| Compound | Case | Method | Remark | Result |
|---|---|---|---|---|
| NiAl(110) / SiO2(0001) α-quartz (O-terminated) coincidence interface containing interstitial B | area per solute 1.74 nm², supercell with 15:8 surface cells, rotation angle 30°, in-plane strains in SiO2 of 2.9% and 0.8% | DFT-r2SCAN | not checked against measurements; an idealized interface, with no sites tried inside the SiO2; the partner has distorted; the fracture surfaces are metastable; the conductor would break within itself first; the bare oxygen-rich face may have a lower form | interstitial-solute segregation energy to the NiAl fracture surface from bulk NiAl (negative for favorable segregation) -3.05 eV |
| interstitial F at the coincidence interface of NiAl(110) with Si-terminated 3C-SiC(111) | area per solute 1.16 nm², supercell with 10:14 surface cells, rotation angle 10.9°, in-plane strains in SiC of 1.4% and -0.6% | DFT-r2SCAN | not checked against measurements; an idealized interface, with no sites tried inside the SiC; includes a transfer of charge that parted faces wouldn't have | surface segregation energy of an interstitial solute from bulk NiAl onto the SiC fracture surface (< 0 when bound) -5.79 eV |
| interstitial C at the metastable form of the coincidence interface of NiAl(110) with N-terminated wurtzite AlN(000-1) | area per solute 0.93 nm², supercell with 8:11 surface cells, rotation angle 12.4°, in-plane strains in AlN of 3.7% and -2.7% | DFT-r2SCAN | not checked against measurements; an idealized interface, with no sites tried inside the AlN; the clean interface may be only metastable; the conductor would break within itself first; the fracture surfaces are metastable | interstitial-solute segregation energy to the NiAl fracture surface from bulk NiAl (negative for favorable segregation) -2.23 eV |
| interstitial O at the coincidence interface of NiAl(110) with two sheets of graphene | one solute atom per 1.04 nm², matched at 9:20 surface cells, rotated by 30°, graphene strained by 0.8% and -1.2% | r²SCAN+rVV10 | not checked against measurements; an idealized interface, with no sites tried inside the graphene | free-surface segregation energy from an interstitial site in bulk NiAl (negative if bound) (solute on the graphene fracture surface) 1.61 eV |